Compound; Space group; System; Theory; Remark; Result
Ta4Nb3 (0001); R-3m; 19.8 Å slab; r2SCAN meta-GGA; -; electron work function 3.97 eV
ZrNb5N6; P-6m2; -; r²SCAN+SOC; -; mean density of states in a window of roughly ±0.4 eV centred on EF 0.237 states/eV per atom
Bi3SbSTe5; Cm; V_Bi (q = 0) (site 2 of 3), 30-atom cell, chemical potentials of the pure elements; DFT-LDA; -; formation enthalpy 2.39 eV
Ru3RhAl4; P4/mmm; (110) surface, 6.3 Å film; r2SCAN meta-GGA; -; electron work function 4.76 eV
PdSe2; Pa-3; Zn substituting for Pd, 1 in 8; AM05; -; mean density of states in a window of roughly ±0.4 eV centred on EF 0.553 states/eV per atom
Ta3VS10; Pm; -; r²SCAN+D3(BJ); -; electron effective mass 1.48 m0
ordered Mg0.2Hg0.8S0.2Te0.8 (010); Imm2; 9.1 Å slab; DFT (PBEsol); -; ionization potential (IP) 4.96 eV
LiScPdSn; F-43m; Sc_Li (q = 0), supercell of 32 atoms; DFT (PBEsol); doubtful: the moment doesn't fit the electron count, so bands are partly filled on this k-mesh; "computed width of the largest electronic gap close to EF 0.392 eV; computed gap between the highest occupied and lowest unoccupied levels 0.000 eV"
HfTi2Se; -; (110)-oriented film, ~10 Å thick, indexed on the ordered crystal's axes; HISS; -; computed energy gap 0.00 eV
SrAg3Ga; I4mm; -; r²SCAN+SOC; -; mean density of states in a window of roughly ±0.4 eV centred on EF 0.421 states/eV per atom
Mn5Ir; P-62m; -; DFT (PBEsol); -; "mean density of states in a window of roughly ±0.2 eV centred on EF 1.139 states/eV per atom; G_VRH 171.9 GPa; E_VRH 438.7 GPa; elastic stiffness coefficient c11 550.1 GPa; elastic stiffness coefficient c12 247.8 GPa; elastic stiffness coefficient c13 179.3 GPa"
Mn2Ga2Ge (10-10); P-3m1; 10.6 Å slab; r2SCAN meta-GGA; doubtful; electron work function 4.30 eV
ZrTiSi2O8; Cm; Nb substituting for Ti, 1 in 4; r2SCAN meta-GGA; -; "unit-cell parameter a 12.02 angstrom; unit-cell parameter b 3.648 angstrom; c-axis lattice parameter 6.899 angstrom; average nearest-neighbor distance at the 5-coordinate dopant site 1.992 angstrom; change in average atomic volume 0.995 %"
Fe4PtNi; Pmmm; -; PET-OMat-S (machine-learned potential); doubtful: it relaxed to a cell whose proportions differ from the given one's by over 8%; volume per atom 12.5 A^3/atom
Y2In3; Fdd2; Cd substituting for In (11-fold site), 1 in 18; PET-OMat-S (machine-learned potential); -; substitution energy 0.33 eV
Zr3O; -; (11-20)-oriented film, approximately 11 Å thick, with Hf on the outermost Zr sites; HSE06 hybrid DFT; -; mean density of states in a window of roughly ±0.2 eV centred on EF 0.456 states/eV per atom
CrFeNi6; P4/mmm; neutral Fe-on-Cr antisite, 32-atom cell; r2SCAN meta-GGA; -; "mean radial shift ⟨Δr⟩ of the defect's first neighbours (negative if inward) -0.018 angstrom; largest displacement magnitude among host-lattice atoms 0.019 angstrom"
Sc2Pd2Ge3; P21/m; neutral H interstitial, 28-atom cell, from the pure elements; PET-MAD-S 1.6 (machine-learned potential); -; formation enthalpy 0.53 eV
YNbSi; P4/nmm; Sc_Nb, 1 of 8 replaced; DFT (PBEsol); -; substitution energy 0.15 eV
WAlO4; C2/m; Re_Al, 1 of 8 replaced; HSE06 hybrid DFT; doubtful; net spin magnetic moment per cell 2 μB
MnCo4 (110); I4/m; 11.6 Å slab; DFT (PBEsol); doubtful; magnetic moment 1.24 μB/atom
andalusite (Al2SiO5); -; Ni_Al (6-fold site), 1 of 8 replaced; mBEEF; -; "net spin magnetic moment per cell 1 μB; largest on-site spin moment 0.889 μB"
ordered Bi2Mo0.5W0.5O6; C2; -; r2SCAN meta-GGA; -; formation energy per atom -1.82 eV/atom
WNi3 (10-10); P63/mmc; 8.7 Å slab; r²SCAN+rVV10; -; electron work function 4.96 eV
ordered TaW2.5Mo0.5N4; P1; -; DFT-LDA; -; mean density of states in a window of roughly ±0.4 eV centred on EF 0.446 states/eV per atom
Co2Pt; -; (110)-oriented film, ~7 Å thick ({100} of the parent cubic lattice); PBEsol+SOC; -; electron work function 5.15 eV
Mg5Rh4In (110); P4/mmm; 6.6 Å slab; HISS; doubtful: it includes the strain energy of another functional's geometry; surface energy per unit area 1.48 J/m²
calcium tungsten oxide (CaWO4); C2/c; Re_W, 1 of 4 replaced; HSE06 hybrid DFT; -; "unit-cell parameter a 5.258 angstrom; c-axis lattice parameter 11.44 angstrom; average nearest-neighbor distance at the 4-coordinate dopant site 1.778 angstrom; change in average atomic volume 0.132 %"
wolframite-type indium vanadate; P2/c; Mn_V, 1 of 4 replaced; r2SCAN meta-GGA; -; "net spin magnetic moment per cell 2.001 μB; largest on-site spin moment 2.254 μB"
Fr2Tl3I5 (010); C2/m; 5.1 Å slab; HSE06 hybrid DFT; -; computed energy gap 3.95 eV
tetragonal barium peroxide; -; Si_O, 1 of 16 replaced; r²SCAN+rVV10; -; "computed width of the largest electronic gap close to EF 1.174 eV; computed gap between the highest occupied and lowest unoccupied levels 0.827 eV"
PbCdOCl2 (001); P21/c; 8.9 Å slab; r2SCAN meta-GGA; -; CBM depth below vacuum 3.96 eV